First-principles data

- hexagonal La2O3 (space group P-3m1), Al on La's site next to N on O's site, charge 0, spin 1/2, on the O site with 6 La at a mean 2.73 Å, about Cs symmetry, nucleus: O with 1 Al at 1.80 Å and 3 La at 2.55 to 2.66 Å, 3.2 Å from the atom with the most spin, mean of 2 alike: DD-PBE0 on HSE06 geometries (remark: this charge is never the stable one) isotropic ¹⁷O hyperfine coupling a -4.30 MHz, axial ¹⁷O hyperfine coupling b (A∥ = a + 2b) -3.00 MHz, quadrupole coupling eQVzz/h of ¹⁷O -1.52 MHz, net spin on the atom (in its Voronoi cell) 0.018 electrons
- baddeleyite-type HfO$_{2}$, Si–Si defect pair (Si$_{Hf}$–Si$_{Hf}$), charge -1, spin 1/2, about C1 symmetry, nucleus: O with 3 Hf at 2.09 to 2.15 Å, 2.75 Å from the atom with the most spin: HSE06 hybrid DFT (remark: this charge is never the stable one) isotropic ¹⁷O hyperfine coupling a -57.1 MHz, axial ¹⁷O hyperfine coupling b (A∥ = a + 2b) -6.80 MHz, quadrupole coupling eQVzz/h of ¹⁷O 0.69 MHz, field-gradient asymmetry η 0.58, net spin on the atom (in its Voronoi cell) 0.066 electrons, net s spin on the atom (in its PAW sphere) 0.006 electrons
- alpha-Al2O3 (space group R-3c), Zn on Al's site next to interstitial H, charge -1, spin 1/2, about C3 symmetry, nucleus: O with 4 Al at 1.82 to 2.03 Å, 4.27 Å from the atom with the most spin, mean of 3 alike: PBEsol on HSE06 geometries (remark: this charge is never the stable one) isotropic ¹⁷O hyperfine coupling a -2.94 MHz, axial ¹⁷O hyperfine coupling b (A∥ = a + 2b) -0.55 MHz, quadrupole coupling eQVzz/h of ¹⁷O 2.07 MHz, net spin on the atom (in its Voronoi cell) 0.003 electrons
- β-Ga$_{2}$O$_{3}$, Li–Be defect pair (Li$_{Ga}$–Be$_{Ga}$), charge 0, spin 1/2, on the Ga site with 4 O at a mean 1.84 Å and the Ga site with 4 O at a mean 1.84 Å, about C1 symmetry, nucleus: O with 2 Ga at 1.87 to 1.96 Å and 1 Li at 1.93 Å, with the most spin: DD-PBE0 on HSE06 geometries isotropic ¹⁷O hyperfine coupling a -78.1 MHz, axial ¹⁷O hyperfine coupling b (A∥ = a + 2b) -105 MHz, quadrupole coupling eQVzz/h of ¹⁷O -9.20 MHz, net spin on the atom (in its Voronoi cell) 0.664 electrons
- monoclinic ZrO$_{2}$ (space group P2$_{1}$/c, monoclinic), Ir-for-Zr substitution, charge +3, spin 2, about C1 symmetry, nucleus: O with 1 Ir at 1.86 Å and 2 Zr at 2.20 to 2.26 Å, 1.86 Å from the atom with the most spin: HSE06 hybrid DFT isotropic ¹⁷O hyperfine coupling a -6.52 MHz, axial ¹⁷O hyperfine coupling b (A∥ = a + 2b) 6.59 MHz, quadrupole coupling eQVzz/h of ¹⁷O -5.08 MHz, field-gradient asymmetry η 0.13, net spin on the atom (in its Voronoi cell) 0.302 electrons, net s spin on the atom (in its PAW sphere) 0.005 electrons
- HfSiO$_{4}$ (space group I4$_{1}$/amd, tetragonal), Y–F defect pair (Y$_{Hf}$–F$_{O}$), charge +1, spin 1/2, about Cs symmetry, nucleus: O with 1 Si at 1.60 Å and 2 Hf at 2.14 to 2.30 Å, 2.66 Å from the atom with the most spin, mean of 2 alike: PBEsol on HSE06 geometries isotropic ¹⁷O hyperfine coupling a -1.53 MHz, axial ¹⁷O hyperfine coupling b (A∥ = a + 2b) -9.20 MHz, net spin on the atom (in its Voronoi cell) 0.058 electrons
- ordered Hf$_{0.5}$Zr$_{0.5}$O$_{2}$ (space group Pc, monoclinic), Si–La defect pair (Si$_{Hf}$–La$_{Zr}$), polar orthorhombic phase, Hf and Zr in alternate (001) planes, charge 0, spin 1/2, about C1 symmetry, nucleus: O with 2 Hf at 2.09 to 2.22 Å, 1 O at 2.19 Å and 1 Zr at 2.20 Å, 2.19 Å from the atom with the most spin: r²SCAN on HSE06 geometries (remark: a lower, rearranged state exists; in a test radical the isotropic part was over 25% off the all-electron value) isotropic ¹⁷O hyperfine coupling a -80.0 MHz, axial ¹⁷O hyperfine coupling b (A∥ = a + 2b) -58.8 MHz
- anatase TiO2 (space group I41/amd), N on O's site next to N on O's site, charge +1, spin 1/2, about Cs symmetry, nucleus: O with 3 Ti at 1.92 to 1.99 Å, 2.9 Å from the atom with the most spin, mean of 2 alike: PBEsol on HSE06 geometries (remark: this charge is never the stable one) isotropic ¹⁷O hyperfine coupling a -1.23 MHz, axial ¹⁷O hyperfine coupling b (A∥ = a + 2b) -2.37 MHz, quadrupole coupling eQVzz/h of ¹⁷O -0.74 MHz, net spin on the atom (in its Voronoi cell) 0.020 electrons
- cubic Y$_{2}$O$_{3}$, O–Zr defect pair (O$_{i}$–Zr$_{Y}$), charge 0, spin 1/2, on the Y site with 6 O at a mean 2.28 Å, about C1 symmetry, nucleus: O with 1 O at 2.17 Å, 1 Zr at 2.20 Å and 3 Y at 2.27 to 2.48 Å, 2.17 Å from the atom with the most spin: HSE06 hybrid DFT (remark: this charge is never the stable one) isotropic ¹⁷O hyperfine coupling a -70.6 MHz, axial ¹⁷O hyperfine coupling b (A∥ = a + 2b) -55.7 MHz, quadrupole coupling eQVzz/h of ¹⁷O -5.02 MHz, field-gradient asymmetry η 0.46, net spin on the atom (in its Voronoi cell) 0.345 electrons, net s spin on the atom (in its PAW sphere) 0.011 electrons
- zinc oxide (ZnO), Pd-for-Zn substitution, charge +1, spin 3/2, about C3v symmetry, nucleus: O with 3 Zn at 2.01 to 2.02 Å and 1 Pd at 2.03 Å, 2.03 Å from the atom with the most spin, mean of 3 alike: r²SCAN on HSE06 geometries (remark: in a test radical the isotropic part was over 25% off the all-electron value) isotropic ¹⁷O hyperfine coupling a -26.6 MHz, axial ¹⁷O hyperfine coupling b (A∥ = a + 2b) -10.6 MHz
- quartz-type GeO$_{2}$, H–F defect pair (H$_{i}$–F$_{O}$), charge +1, spin 1/2, about C1 symmetry, nucleus: O with 2 Ge at 1.76 Å, 1.76 Å from the atom with the most spin: DD-PBE0 on HSE06 geometries (remark: this charge is never the stable one) isotropic ¹⁷O hyperfine coupling a -58.0 MHz, axial ¹⁷O hyperfine coupling b (A∥ = a + 2b) -19.5 MHz, quadrupole coupling eQVzz/h of ¹⁷O -6.62 MHz, net spin on the atom (in its Voronoi cell) 0.108 electrons
- rutile SnO2 (space group P42/mnm), In on Sn's site next to N on O's site, charge +3, spin 1/2, about C1 symmetry, nucleus: O with 1 N at 1.34 Å and 2 Sn at 2.16 to 2.35 Å, 1.34 Å from the atom with the most spin: DD-PBE0 on HSE06 geometries isotropic ¹⁷O hyperfine coupling a -24.6 MHz, axial ¹⁷O hyperfine coupling b (A∥ = a + 2b) -36.8 MHz, quadrupole coupling eQVzz/h of ¹⁷O -11.3 MHz, net spin on the atom (in its Voronoi cell) 0.203 electrons